compound; space group; system; method; remark; result
diamond cubic Si; Fd-3m; C_Si–H_i, charge 0, spin 1/2, about C3v symmetry, nucleus: Si with 4 Si at 2.35 to 2.36 Å, 5.68 Å from the atom with the most spin, mean of 3 alike; HSE06; the isotropic part lacks core polarization; "eigenvalue of A(²⁹Si) closest to zero -21.7 MHz; ²⁹Si A-tensor principal component of second-largest magnitude -22.2 MHz; ²⁹Si A-tensor eigenvalue of greatest magnitude -28.9 MHz"
amorphous InGaZnO4 with a low mass density of 5.53 g cm⁻³; -; "O atom (bonded to 3 In and 1 Zn; 3.19 Å from the defect) at an O vacancy holding one H (charge +1; as H on metal; the missing O was bonded to 1 In, 1 Ga and 1 Zn; nearest metals Zn at 1.9 Å, In at 2.1 Å, Ga at 2.7 Å, Zn at 3.4 Å and Zn at 3.4 Å)"; HSE06 on r2SCAN geometries; "such values missed their lab check; a learned potential made the glass; includes a lasting rearrangement of the glass"; oxygen-17 quadrupolar coupling C_Q 1.37 MHz
Ir; Fm-3m; B step edge (close-packed, triangular microfacet) on the (111) face, no reconstruction, monolayer-high; PBEsol; "not checked against measurements; not resolved from the numerical error"; prefactor A of the repulsive energy per unit length A/w² between steps a distance w apart 499 meV Å
the reactant complex of the gas-phase reaction HfCpCl3 + Si(NH2)4 → Hf(NH2)Cl3 + Si(NH2)3(cyclo[CHCHCHCHCH]); -; "singlet; second reactant: a molecular model of an amino group; surface modeled: silicon nitride"; ωB97X-D3(BJ); -; "entropy relative to the separated reactants at 298 K and 1 bar -209.0 J/(mol K); Hf···N separation in the additional bonding contact between the reactants 2.40 angstrom; MBO(Hf–N) for the additional bond between reactants 1 and 2 0.48; Cl···Si separation in the additional bonding contact between the reactants 2.92 angstrom; MBO(Cl–Si) for the additional bond between reactants 1 and 2 0.18; Σq_Hirshfeld (atoms of reactant 1) -0.34 e"
bare anatase TiO2(101); -; ordered monolayer of the sulfonic acid C6H6O3S (R-SO3H → RSO3* + H*, R = phenyl, H* on a surface anion), 5.17 molecules per nm², 2 per cell; r2SCAN+rVV10 on rev-vdW-DF2 geometries; not checked against measurements; grafting energy per molecule from the vapour onto the ungrafted surface (favourable when negative) -1.68 eV
wurtzite ZnO with Si on 4.17% of the cation sites and compensating vacancies on 4.17% of the cation sites; -; stress-free, one quasi-random Zn44Si2O48 cell; PBEsol; the same calculation in r2SCAN+rVV10 missed its lab check; "high-frequency relative permittivity ε∞ perpendicular to c 4.85; extraordinary component of the high-frequency dielectric tensor, E ∥ c 4.93"
amorphous multicomponent oxide with In, Ga and Zn cations in a mole ratio of 2:2:1; -; "Zn atom (neighbours O at 1.94, 1.97, 1.98 and 2.00 Å; nearest metal Zn at 2.94 Å; 2.9 Å from the defect) at interstitial H (charge 0; as H on metal; nearest metals Zn at 2.0 Å, Zn at 2.1 Å, Ga at 2.8 Å, Zn at 2.9 Å and Ga at 3.0 Å)"; HSE06 on r2SCAN geometries; "a learned potential made the glass; this form is never the stable one in HSE06"; "s-channel spin population in the atom's projector augmented-wave sphere -0.001 electrons; l = 1 projected spin population in the atom's PAW augmentation sphere -0.001 electrons; d-orbital spin population in the atom's PAW sphere 0.000 electrons"
a-Si3N4 with 4.3 NH2/nm² and 4.3 NH/nm²; -; "reaction Ru(dmbd)(CO)3 → RuC9H10O3(NH2)* (in which the surface's Si-N bond parts, with what it took from the surface in brackets; Ru(dmbd)(CO)3 = tricarbonyl(2,3-dimethylbutadiene)ruthenium) at a full inhibitor layer of acetylacetone (enol) (bound by Hacac + NH2* → C5H7O2* + NH3; 3.4 per nm²), cell footprint 1.16 nm², gas pressure set to 10 Pa"; transition-state theory on r2SCAN+rVV10; "not checked against measurements; from a constrained structure, not a true saddle; its edge-sharing tetrahedra may be unusually reactive; one patch of a glass that a learned potential made; other bonds change too; the slab has a lower form; with estimated vibrations"; "log10 of the prefactor of the reaction from the adsorbed state in s⁻¹ at 250 °C 11.3; log10 of the rate constant from the adsorbed state in s⁻¹ at 250 °C -26.7"
I4/mmm Pt2Si(112) roughened by a half-monolayer strip of its own atoms between two straight steps; -; terrace width of about 11.2 Å, 91 Å² surface unit cell; LAK + Boltzmann transport; the same calculation in r2SCAN missed its lab check on pure metals; "drift-momentum loss fraction 1 − p on electron scattering (specular = 0) 0.934; ⟨Δρ·d⟩ per surface, average over current directions, thick film 27.98 μΩ cm nm; size-effect resistivity increase × thickness for one surface (thick film, J ∥ [11-1], J ∥ steps) 21.07 μΩ cm nm; (ρ − ρ_bulk)·t per surface of a thick film (current along [1-10], ⊥ steps) 34.86 μΩ cm nm"
HNMe2 adsorbed on fluorinated monoclinic ZrO2(-111), with 18.0 F per nm²; -; 0.75 intact molecules per nm²; HSE06-D3//r2SCAN+rVV10; "not checked against measurements; the surface is metastable, as it has a lower form; a bond of the surface opens"; Ead (negative values indicate attraction to the surface) -1.40 eV
aqueous [GaCl5]²⁻; -; trigonal bipyramidal, singlet; ωB97M-V/SMD//B3LYP-D4 with 12 explicit outer waters; a species often fell apart among outer waters; sum of IAO charges on the outer-shell water molecules -0.38 e
fluorinated wurtzite ZnO(10-10), with 11.9 F per nm²; -; "band of the symmetric Zn-F stretch of F bonded to two Zn (mixed with the skeletal bend at Zn bonded to two F and two O; 4 modes per cell), A_cell = 1.3 nm²"; r2SCAN+rVV10; not checked against measurements; integrated IR absorption intensity per cell, polarised along the surface normal 190 km/mol
1T-PtS2 monolayer, free-standing, with one top-side S point vacancy and one Nb atom; -; at the lowest-energy site; r2SCAN+rVV10; a lower state that displaces an atom of the sheet isn't counted; "height relative to the layer mid-plane (negative below) 0.17 angstrom; net Bader charge of Nb 1.83 e; local magnetic moment on the Nb atom from Hirshfeld partitioning 0.16 Bohr magnetons; spin moment of the whole cell (N↑ − N↓) 1 Bohr magnetons; nearest-neighbor Nb–Pt distance 2.38 angstrom; nearest-neighbor Nb–S distance 2.44 angstrom"
ligand exchange [NbO(OH)3(H2O)2] + C6H8O7 → [Nb(C6H6O7)(OH)3] + 3 H2O in water; -; ligand, in any protonation state: citrate; PBE0-D3(BJ)/SMD//B3LYP-D4 with 12 explicit outer waters; not checked against measurements, and ωB97M-V/SMD's mean absolute error on binding constants is 1.8 log units; log10(Keq) at T = 25 °C 7.7
[Ru(C2H3O2)(OH)(H2O)4]⁺(aq); -; "octahedral, doublet, ligand bound by 1 carboxyl O; ligand, in any protonation state: acetate"; ωB97M-V/SMD//B3LYP-D4 with 12 explicit outer waters; -; sum of IAO charges on the outer-shell water molecules 0.32 e
the gas-phase abstraction CuI + H → Cu + HI; -; -; transition-state theory with Eckart tunneling on PW6B95-D3(BJ)//ωB97X-D3(BJ); "not checked against measurements; in ωB97M-V at 300 °C it's limited by collisions, so only an upper bound; overstated, as the saddle lies below the reactants; the pair may be trapped as a complex"; "base-10 logarithm of the limiting high-pressure rate constant k∞ in cm³ molecule⁻¹ s⁻¹ at 100 °C -8.7; base-10 logarithm of the limiting high-pressure rate constant k∞ in cm³ molecule⁻¹ s⁻¹ at 200 °C -8.6; base-10 logarithm of the limiting high-pressure rate constant k∞ in cm³ molecule⁻¹ s⁻¹ at 300 °C -8.6; base-10 logarithm of the limiting high-pressure rate constant k∞ in cm³ molecule⁻¹ s⁻¹ at 400 °C -8.6"
non-crystalline Ga2O3; -; Ga atom (bonded to 4 O at 1.80 to 1.90 Å), no defects, quench #1; LAK on r2SCAN geometries; "such values missed their lab check; a learned potential made the glass; the sign means little, as η is near 1"; ⁷¹Ga C_Q 20.5 MHz
a-SiO2 (4.1 OH/nm²); -; etch step (*O)3Si(OH) + HCOOH(g) → (*O)2Si(OCHO)(OH) + *OH (HCOOH breaking the Si-O back bond), at the Si atom initially coordinated to four O atoms at 1.59, 1.62, 1.64 and 1.65 Å, breaking the 1.62 Å bond, 1.45 nm² supercell; r2SCAN+rVV10; "one patch of a glass that a learned potential made; one site of one small amorphous model; the saddle may be that of another motion; the surface is metastable, as it has a lower form"; "ZPE correction to the activation energy from the adsorbed state -0.04 eV; ΔZPE (separated reactants → TS) 0.01 eV"
Ru(0001)-(2×2) with 0.25 ML of O in hcp sites; -; "surface Ru atom (bonded to 2 H, O and 9 Ru; 1.1 Å below the adsorbate-free surface's top heavy atom) beside reacted SiH4 (split into SiH2 (on Ru) and 2 × H (on Ru)), coverage 0.99 × 10¹⁴ cm⁻²"; r2SCAN on r2SCAN+rVV10 geometries; other products may be lower; "atoms-in-molecules (AIM) charge on Ru in the ground state 0.33 e; Bader charge of Ru with the core hole (hole charge included) 0.01 e"
asymmetric 43.2° grain boundary (5 -8 4)/(-10 -2 1) (Σ35) in bcc Mo; -; -; r2SCAN; not checked against measurements; grain boundary energy (γgb) 2.04 J/m2
O interstitial near the amorphous Al2O3/amorphous InGaZnO4 interface; -; 2.3 Å into the amorphous Al2O3 from interface 1, bonded to 1 Al + 1 In + 1 O at charge +1, bonded to 2 Al + 1 In at charge -2; HSE06; one site in one model; "net spin polarization N↑ − N↓ in charge state -2 0.00 Bohr magnetons; nearest-neighbor distance of the O atom, to Al, charge state -2 1.747 angstrom; Q(O) from IAO analysis, charge state -2 -0.89 e"
BN(C(CH3)(NCH3))(CH3)* → Me-amd* + B* on Cu(111); -; Me-amd: N,N'-dimethylacetamidinate; harmonic transition-state theory on r2SCAN+rVV10//rev-vdW-DF2; the same calculation in rev-vdW-DF2 missed its lab check on barriers; "log10 k_fwd (s⁻¹) at 200 °C -8.4; log10 k_fwd (s⁻¹) at 300 °C -4.8; log10 k_fwd (s⁻¹) at 400 °C -2.2; base-10 logarithm of the per-site reverse rate constant in s⁻¹ at 300 °C and unit coverages 9.9"
wurtzite AlN with 16.7% Ca and 16.7% Zr on the cation sublattice; -; (0001) film, -3% biaxial strain, one Al32Ca8Zr8N48 SQS; r2SCAN; the same calculation in r2SCAN+rVV10 missed its lab check; "high-frequency relative permittivity ε∞ perpendicular to c 5.10; extraordinary component of the high-frequency dielectric tensor, E ∥ c 5.25"
gas-phase dissociative ionization e⁻ + Sn(CH2SiMe3)Cl3 → SnCl3 + CH2SiMe3⁺ (rearranged) + 2 e⁻; -; -; PBE0-D3(BJ)//ωB97X-D3(BJ); not checked against measurements; thermodynamic threshold (T = 0 K) 9.30 eV
CCCC_ad → 2 C2_ad on Rh(211); -; -; rev-vdW-DF2; -; "C–C separation in the transition state of the bond undergoing scission 2.00 angstrom; rigid-slab imaginary frequency at the first-order saddle point, given as a positive number 544 cm⁻¹; q_ads(TS), net Bader charge -1.16 e; zero-point vibrational energy correction to the forward reaction barrier -0.06 eV"
NaCl-type ZnO with Cd substituting 16.7% of the cations; -; stress-free, Zn40Cd8O48 SQS supercell, one configuration; r2SCAN; not checked against measurements; cell length a 4.350 angstrom
amorphous In-Ga-Zn oxide (In:Ga:Zn = 2:1:1); -; 36 In atoms, defect-free, quenched sample 4; LAK on r2SCAN geometries; "such values missed their lab check, which had only other elements; a learned potential made the glass"; "mean abs(C_Q) of In-115 over all sites 207 MHz; site-averaged magnitude of the ¹¹⁵In NMR quadrupolar coupling C_Q (16 sites with 5 O in the first coordination shell) 239 MHz; site-averaged magnitude of the ¹¹⁵In NMR quadrupolar coupling C_Q (20 sites with 6 O in the first coordination shell) 181 MHz"
hydrogen atom adsorbed on the clean (110) facet of InP; -; coverage of 0.68 × 10¹⁴ cm⁻²; RPBE-D3//r2SCAN+rVV10; the same calculation in r2SCAN+rVV10 missed its lab check; "Ead (negative values indicate attraction to the surface) -2.03 eV; E_ads (vs. ½ H2) 0.26 eV"
3C-SiC; F-43m; manganese atom occupying a carbon lattice site, q = +2, spin moment 3 μB, Mn relaxed off-site into an interstitial-vacancy-like configuration, defect density 1e20 cm⁻³, without phonon-carrier scattering; r2SCAN + T-matrix and Boltzmann transport; "this method missed its lab check on dopants that give free carriers; the defect's scattering is probably a little low; leaves out scattering by the defect's spin or reorientation; may not be converged in the phonon mesh"; "300 K lattice thermal conductivity with phonon MFPs boundary-limited to 20 nm 25.4 W/mK; 300 K lattice thermal conductivity with phonon MFPs boundary-limited to 100 nm 47.7 W/mK; 300 K lattice thermal conductivity with phonon MFPs boundary-limited to 1000 nm 72.7 W/mK"
amorphous Al2O3 with 7.2 OH per nm²; -; "reaction O-H* + Ru(EtCp)2 → O-Ru(EtCp)* + EtCpH (Ru(EtCp)2 = bis(ethylcyclopentadienyl)ruthenium) at a full inhibitor layer of ethanol (bound by EtOH + OH* → C2H5O* + H2O; 5.4 per nm²), less one molecule per cell,, 1.11 nm² cell"; rev-vdW-DF2//r2SCAN+rVV10; "not checked against measurements; one patch of a glass that a learned potential made; the slab has a lower form"; "reaction energy with the products still adsorbed, referenced to the separated reactants 1.75 eV; ΔE_rxn (separated reactants → separated products) 2.20 eV"
HfO2; P42/nmc; Na_Hf; DD-RSH-CAM; this charge state isn't settled; "shortest Na–O bond length, q = -1 2.25 angstrom; displacement of Na from the lattice site in charge state -1 0.11 angstrom; shortest Na–O bond length, q = -3 2.31 angstrom; displacement of Na from the lattice site in charge state -3 0.00 angstrom"
Ta(NH3)Br2* → Ta(NH3)Br* + Br* on the N-terminated ε-TaN(10-11) surface; -; -; harmonic transition-state theory on rev-vdW-DF2; this method missed its lab check on barriers; "log10 k_fwd (s⁻¹) at 200 °C 11.7; log10 k_fwd (s⁻¹) at 300 °C 11.9; log10 k_fwd (s⁻¹) at 400 °C 12.0; base-10 logarithm of the per-site reverse rate constant in s⁻¹ at 300 °C and unit coverages 9.0"